Computed values

With r2SCAN+rVV10, we obtain for the reaction O-H* + Ru(PhEt)(Et-chd) → O-Ru(PhEt)(Et-chd·H)* (Ru(PhEt)(Et-chd) = (1-ethyl-1,4-cyclohexadiene)(ethylbenzene)ruthenium) at a full inhibitor layer of acetic acid (bound by AcOH + OH* → C2H3O2* + H2O; 0.7 per nm²) on methyl-terminated amorphous SiO2 with residual OH (2.8 Si-CH3 and 1.4 OH per nm²), a model of SiOCH (1.45 nm² cell) (remark: one patch of a glass that a learned potential made; the slab may have a lower form) a d_TS(H–C), reacting atoms of 1.15 Å, a d_TS(Ru–O), reacting atoms of 2.80 Å, a d_TS(O–H), reacting atoms of 1.72 Å and a d_TS(Ru–C), reacting atoms of 2.43 Å.
With r2SCAN+rVV10, we obtain for the reaction N-H* + Ru(EtCp)2 → N-Ru(EtCp)* + EtCpH (Ru(EtCp)2 = bis(ethylcyclopentadienyl)ruthenium) at a full inhibitor layer of trichloro(propyl)silane (bound by Si(nPr)Cl3 + H* → SiC3H7Cl2* + HCl; 2.6 per nm²) on a-Si3N4 surface bearing 4.3 NH2 groups and 4.3 NH groups per nm² (1.16 nm² cell) (remark: one patch of a glass that a learned potential made; the slab has a lower form) a d_TS(H–C), reacting atoms of 3.03 Å, a d_TS(Ru–N), reacting atoms of 2.22 Å, a d_TS(N–H), reacting atoms of 1.65 Å, a smallest of 5 reacting Ru–C interatomic distances at the saddle point of 2.19 Å and a r_TS(Ru–C), longest of 5 reacting contacts of 3.51 Å.
Calculations on the reaction O-H* + Hf(MeCp)2Me(OMe) → O-Hf(MeCp)2(OMe)* + CH4 (Hf(MeCp)2Me(OMe) = methoxo(methyl)bis(methylcyclopentadienyl)hafnium) at a full inhibitor layer of acetylacetone (enol) (bound by Hacac + OH* → C5H7O2* + H2O; 3.3 per nm²), less one molecule per cell, on amorphous HfO2 with 6.7 OH per nm² (1.19 nm² cell) with r2SCAN+rVV10 (remark: an unconfirmed saddle; one patch of a glass that a learned potential made) yield a d_TS(H–C), reacting atoms of 1.52 Å, a d_TS(Hf–O), reacting atoms of 2.19 Å, a d_TS(O–H), reacting atoms of 1.11 Å and a d_TS(Hf–C), reacting atoms of 2.61 Å.
With r2SCAN+rVV10, we obtain for the reaction O-H* + Ru(tmm)(CO)3 → O-Ru(CO)3(tmm·H)* (Ru(tmm)(CO)3 = tricarbonyl(trimethylenemethane)ruthenium) at a full inhibitor layer of acetylacetone (enol) (bound by Hacac + OH* → C5H7O2* + H2O; 2.0 per nm²), less one molecule per cell, on amorphous TiO2 with 4.1 OH per nm² (1.46 nm² cell) (remark: one patch of a glass that a learned potential made) a d_TS(H–C), reacting atoms of 1.26 Å, a d_TS(Ru–O), reacting atoms of 3.23 Å, a d_TS(O–H), reacting atoms of 1.55 Å and a d_TS(Ru–C), reacting atoms of 2.42 Å.
With r2SCAN+rVV10, we obtain for the reaction [C6H5N]H* + Ru(EtCp)2 → [C6H5N]Ru(EtCp)* + EtCpH (Ru(EtCp)2 = bis(ethylcyclopentadienyl)ruthenium) at a full inhibitor layer of aniline (bound by aniline + OH* → C6H6N* + H2O; 4.5 per nm²), less one molecule per cell, on amorphous Al2O3 with 7.2 OH per nm² (1.11 nm² cell) (remark: one patch of a glass that a learned potential made; the slab has a lower form) a d_TS(H–C), reacting atoms of 1.34 Å, a d_TS(Ru–N), reacting atoms of 2.25 Å, a d_TS(N–H), reacting atoms of 1.37 Å, a smallest of 5 reacting Ru–C interatomic distances at the saddle point of 2.19 Å and a r_TS(Ru–C), longest of 5 reacting contacts of 2.95 Å.